DFT results

Q: What does HSE06 ΔSCF on r2SCAN+rVV10 geometries give for a surface Hf atom (bonded to 6 O, and to Cl of the adsorbate; 1.9 Å below the adsorbate-free surface's top heavy atom; one of 2 alike) beside intact adsorbed PCl3 on monoclinic HfO₂(1̄11) hydroxylated to 2.3 bridged and 2.3 terminal OH groups/nm² (coverage 0.76 per nm²) (remark: its lab check passed, but had no case like this; at best metastable, as a reacted form is lower; less sure for a transition metal in a compound)?
A: The XPS chemical shift of Hf 4f7/2 from the substrate component is 0.17 eV.